DFT results

compound	space group	system	method	remark	defect formation enthalpy ΔHf [eV]
intermetallic Ca₃Ag₈Ga	Cm	neutral Ag vacancy defect (site 2 of 4), relative to the pure elements, supercell of 36 atoms	r2SCAN+SOC	doubtful: it includes the strain energy of another functional's geometry	0.96
lutetium aluminum silicide (LuAlSi)	Cmcm	neutral Al vacancy defect, relative to the pure elements, supercell of 36 atoms	PBEsol	-	1.78
ordered MnP₀.₅As₀.₅	Pmn2₁	neutral As vacancy defect, relative to the pure elements, supercell of 32 atoms	MACE-MPA-0 (machine-learned potential)	-	2.19
Nb2WMoSe8	P3m1	neutral Se vacancy (site 7 of 8), 36-atom cell, from the pure elements	rev-vdW-DF2	doubtful: it includes the strain energy of another functional's geometry	2.61